Simulation summary

Ba3LaIn4 (space group P4/mmm) by r2SCAN meta-GGA → mean atomic volume 36.8 A^3/atom
InTeF (space group P21/m) by r2SCAN+rVV10 → effective mass of electrons 0.36 mₑ
K5InO4 (space group Pmmn) by r2SCAN meta-GGA → average K Bader charge 0.80 e, average In Bader charge 1.65 e, average O Bader charge -1.41 e
Y2NiGaGe5 (space group Amm2) by r2SCAN meta-GGA → single-crystal elastic constant C44 56.9 GPa, single-crystal elastic constant C55 54.9 GPa, single-crystal elastic constant C66 64.1 GPa
Ni2Rh (space group Immm) by r2SCAN meta-GGA → Ni 3d PDOS at EF (states/eV/Ni atom) 0.71, Rh 4d PDOS at EF (states/eV/Rh atom) 0.63
Fe2Pd5Pt2 (space group C2/m) by r2SCAN meta-GGA → local magnetic moment on Fe 3.49 Bohr magnetons, local magnetic moment on Pt 0.38 Bohr magnetons
NiRh5Pt6 (space group Immm) by r2SCAN meta-GGA → formation energy -0.04 eV per atom
Sc5SbAs4 (space group I4/m) by r2SCAN meta-GGA → interband ε2 at 3 eV 13, interband ε2 at 5 eV 7.3
lammerite (Cu3(AsO4)2) (space group P21/c) by r2SCAN meta-GGA → electron m* at 13° relative to the a axis 10 mₑ, electron effective mass along b 14 mₑ
NaP7 (space group I41/acd) by r2SCAN meta-GGA → mh* (ab plane) 6.8 mₑ, hole effective mass along c 1.4 mₑ
Zr8Pd3In (space group P4/mmm) by r2SCAN meta-GGA → Zr 4d PDOS at EF (states/eV/Zr atom) 0.79, Pd 4d PDOS at EF (states/eV/Pd atom) 0.26, In 5s PDOS at EF (states/eV/In atom) 0.022, In 5p PDOS at EF (states/eV/In atom) 0.42
IrCuZn3 (space group C2/m) by r2SCAN meta-GGA → Ir 5d PDOS at EF (states/eV/Ir atom) 0.37, Cu 3d PDOS at EF (states/eV/Cu atom) 0.058, Zn 3d PDOS at EF (states/eV/Zn atom) 0.008